First-principles data

Task: estimate the LAK on r2SCAN geometries result for a Zn atom (neighbours O at 1.97, 1.98, 2.01 and 2.02 Å; nearest metal Zn at 2.89 Å; 5.1 Å from the defect) at an O vacancy holding one H (charge 0; as H on metal; the missing O was bonded to 2 Ga and 1 Zn; nearest metals Ga at 1.9 Å, Zn at 2.5 Å, Ga at 2.7 Å, Zn at 3.1 Å and Zn at 3.2 Å) in amorphous multicomponent oxide with In, Ga and Zn cations in a mole ratio of 1:1:2 (remark: a learned potential made the glass; this form is never the stable one in HSE06).
Answer: s contribution to the local spin moment in the PAW sphere 0.004 electrons, p-orbital spin population in the atom's PAW sphere 0.003 electrons and d spin density integrated over the atom's PAW sphere 0.002 electrons

Task: estimate the LAK on r2SCAN geometries result for a Ga atom (neighbours O at 1.87, 1.88 and 1.89 Å; nearest metal Zn at 2.90 Å; 1.75 Å from the defect) with the most spin in its sphere at an O vacancy (charge +1; the missing O was bonded to 2 Ga and 2 Zn; nearest metals Zn at 1.6 Å, Ga at 1.8 Å, Ga at 2.3 Å, Zn at 2.4 Å and Ga at 3.4 Å) in amorphous multicomponent oxide with In, Ga and Zn cations in a mole ratio of 1:3:2 (remark: a learned potential made the glass; this form is never the stable one in HSE06).
Answer: s contribution to the local spin moment in the PAW sphere 0.119 electrons, p-orbital spin population in the atom's PAW sphere 0.103 electrons and d spin density integrated over the atom's PAW sphere 0.005 electrons

Task: estimate the r2SCAN result for an O atom (neighbours Zn at 1.91 Å (which has 4 O), Zn at 1.97 Å (4 O), Ga at 2.00 Å (5 O), Zn at 2.35 Å (5 O); 2.4 Å from the defect) at interstitial H (charge 0; as H on metal; nearest metals Ga at 1.8 Å, Ga at 2.5 Å, Zn at 2.7 Å, Zn at 3.1 Å and Zn at 3.3 Å) in amorphous multicomponent oxide with In, Ga and Zn cations in a mole ratio of 1:3:6 (remark: a learned potential made the glass; this form is never the stable one in HSE06).
Answer: s contribution to the local spin moment in the PAW sphere 0.002 electrons and p-orbital spin population in the atom's PAW sphere 0.125 electrons

Q: What does LAK on r2SCAN geometries give for a Ga atom (neighbours O at 1.82, 1.88 and 1.90 Å; nearest metal Zn at 2.80 Å; 3.0 Å from the defect) with the most spin in its sphere at an O vacancy holding one H (charge 0; as H on metal; the missing O was bonded to 2 Ga and 1 Zn; nearest metals Ga at 1.9 Å, Zn at 2.5 Å, Ga at 2.9 Å, Ga at 3.0 Å and In at 3.6 Å) in InGaZnO<sub>4</sub> in the amorphous phase (remark: a learned potential made the glass; this form is never the stable one in HSE06)?
A: The s contribution to the local spin moment in the PAW sphere is 0.116 electrons, the p-orbital spin population in the atom's PAW sphere is 0.118 electrons and the d spin density integrated over the atom's PAW sphere is 0.003 electrons.

Q: What does r2SCAN give for a Zn atom (neighbours O at 1.93, 1.98, 2.01 and 2.11 Å; H at 1.67 Å; nearest metal In at 2.95 Å; 1.67 Å from the defect) at interstitial H (charge 0; as H on metal; nearest metals Zn at 1.7 Å, Zn at 1.7 Å, Zn at 2.4 Å, Zn at 2.5 Å and Zn at 2.9 Å) in amorphous indium zinc oxide with an atomic In:Zn ratio of 1:5 (remark: a learned potential made the glass; the structure isn't a minimum in HSE06; this form is never the stable one in HSE06)?
A: The s contribution to the local spin moment in the PAW sphere is -0.010 electrons, the p-orbital spin population in the atom's PAW sphere is 0.002 electrons and the d spin density integrated over the atom's PAW sphere is 0.081 electrons.

Task: estimate the r2SCAN result for a Ga atom (neighbours O at 1.81, 1.82, 1.82 and 1.93 Å; nearest metal Ga at 2.87 Å; 3.09 Å from the defect) at an O vacancy holding one H (charge 0; as H on metal; the missing O was bonded to 2 Ga and 1 Zn; nearest metals Ga at 1.8 Å, Ga at 2.0 Å, Zn at 2.4 Å, Ga at 3.1 Å and Ga at 3.1 Å) in amorphous gallium zinc oxide with an atomic Ga:Zn ratio of 5:1 (remark: a learned potential made the glass; this form is never the stable one in HSE06).
Answer: s contribution to the local spin moment in the PAW sphere -0.002 electrons, p-orbital spin population in the atom's PAW sphere -0.003 electrons and d spin density integrated over the atom's PAW sphere 0.000 electrons

Q: What does LAK on r2SCAN geometries give for an In atom (neighbours O at 2.04, 2.10, 2.17, 2.26, 2.37 and 2.41 Å; nearest metal Ga at 2.96 Å; 5.94 Å from the defect) at an O vacancy holding one H (charge 0; as H on metal; the missing O was bonded to 2 In and 1 Ga; nearest metals Ga at 1.8 Å, In at 2.2 Å, In at 2.3 Å, Ga at 3.0 Å and Ga at 3.4 Å) in amorphous In-Ga oxide (In:Ga = 1:2) (remark: a learned potential made the glass; this form is never the stable one in HSE06)?
A: The s contribution to the local spin moment in the PAW sphere is 0.002 electrons, the p-orbital spin population in the atom's PAW sphere is 0.001 electrons and the d spin density integrated over the atom's PAW sphere is 0.000 electrons.

Q: What does r2SCAN give for an In atom (neighbours O at 2.08, 2.11, 2.13, 2.21 and 2.22 Å; H at 2.08 Å; nearest metal Zn at 3.09 Å; 2.08 Å from the defect) at interstitial H (charge 0; as H on metal; nearest metals Zn at 1.9 Å, In at 2.1 Å, In at 2.4 Å, Zn at 2.8 Å and In at 3.3 Å) in amorphous multicomponent oxide with In, Ga and Zn cations in a mole ratio of 3:1:2 (remark: a learned potential made the glass; the structure isn't a minimum in HSE06; this form is never the stable one in HSE06)?
A: The s contribution to the local spin moment in the PAW sphere is -0.009 electrons, the p-orbital spin population in the atom's PAW sphere is -0.006 electrons and the d spin density integrated over the atom's PAW sphere is 0.009 electrons.